Computed values

We ran r²SCAN+rVV10//rev-vdW-DF2 on AlF3 adsorbed on Al-terminated Al3Ta(110) (remark: the same calculation in rev-vdW-DF2 missed its lab check) and found that its chemisorption or physisorption energy (negative if bound) is -2.69 eV and its formation energy w.r.t. Al(s) + HF(g) + H2(g) is -6.48 eV.